First-principles data

crystal  space group  system  functional  result
monoclinic strontium sulphite  P21/m  -  LDA  mean electron mass 1.03 m_e
tetragonal K3NiO2  P42/mnm  -  HSE06  largest spin moment on one atom 0.933 μB
CaTe  Pm-3m  at 0.5 GPa  r2SCAN50  computed smallest direct gap 2.459 eV
Ni3Si  Pm-3m  +2% biaxial strain in the (110) plane, other dimensions held  PBEsol  density of states within about 0.2 eV of the Fermi level 0.585 states/eV per atom; mean Fermi velocity 1.452 10⁵ m/s; energy relative to the unstrained cell 13.90 meV/atom; mean in-plane stress, positive in tension 10.18 GPa